First-principles data

Crystal, System, Theory, Force pulling the departing fragment back (at 11.8 fs) [eV/Å], Force pulling the departing fragment back (at 23.8 fs) [eV/Å], Force pulling the departing fragment back (at 37.3 fs) [eV/Å], Force pulling the departing fragment back (at 53.8 fs) [eV/Å], Force pulling the departing fragment back (at 74.8 fs) [eV/Å], Force pulling the departing fragment back (at 104.8 fs) [eV/Å]
"(-111) surface of monoclinic HfO2, hydroxylated with 2.3 terminal and 2.3 bridging OH groups per nm², after exchange of OH for Cl at 3.1 per nm²", "recoil ejection of Hf from the surface, kick along the outward normal to the Hf atom, which has 5 Hf-O and 2 Hf-Cl bonds to the surface and lies 1.83 Å below the highest atom, 1.31 nm² cell at 0 K, one trajectory after a recoil of 20.13 eV, the departing fragment being the kicked atoms with any ligands that hung on them, less any that have broken away", r2SCAN molecular dynamics, 6.66, 8.14, 7.12, 7.10, 5.96, 5.87